First-principles data

Q: What does B3LYP give for Al3BN4 (space group Cmc21)?
A: The calculated largest energy gap near the Fermi level is 5.754 eV and the calculated electronic gap between occupied and empty levels is 5.754 eV.

Task: estimate the LDA result for substitutional silicon on the gallium site (Si<sub>Ga</sub>) (site 3 of 3) in rhombohedral ordered In<sub>0.5</sub>Ga<sub>1.5</sub>O<sub>3</sub> (space group R3) (1 in every 12 substituted).
Answer: calculated largest energy gap near the Fermi level 1.885 eV and calculated electronic gap between occupied and empty levels 0.000 eV
As measured, In0.5Ga1.5O3 (alloy) has a band gap of 4.55 eV (PLD film).

Task: estimate the GGA-PBEsol result for In substituting for Hf in GeHfO4 (space group F-43m) (1 in 4).
Answer: calculated largest energy gap near the Fermi level 3.792 eV and calculated electronic gap between occupied and empty levels 0.000 eV

Task: estimate the GGA-PBEsol result for substitutional hydrogen on the oxygen site (H<sub>O</sub>) (site 5 of 7) in triclinic Mn<sub>3</sub>Na<sub>2</sub>O<sub>7</sub> (space group P-1) (1 in every 14 substituted).
Answer: calculated largest energy gap near the Fermi level 0.425 eV and calculated electronic gap between occupied and empty levels 0.241 eV

Q: What does mBJ give for a neutral C-on-Si antisite in SnSi4C5 (space group I-4) (30-atom cell)?
A: The calculated largest energy gap near the Fermi level is 2.444 eV and the calculated electronic gap between occupied and empty levels is 2.444 eV.

Q: What does GGA-PBE give for rhombohedral AlGa<sub>5</sub>As<sub>6</sub> (space group R3)?
A: The calculated largest energy gap near the Fermi level is 0.389 eV and the calculated electronic gap between occupied and empty levels is 0.389 eV.

Task: estimate the GGA-PBE result for a neutral yttrium-site vacancy (V<sub>Y</sub>) in rhombohedral Al<sub>2</sub>YLaO<sub>6</sub> (space group R32) (40-atom supercell).
Answer: calculated largest energy gap near the Fermi level 4.566 eV and calculated electronic gap between occupied and empty levels 0.000 eV

Q: What does HSE give for InGa3S4 (space group P3m1)?
A: The calculated largest energy gap near the Fermi level is 2.201 eV and the calculated electronic gap between occupied and empty levels is 2.201 eV.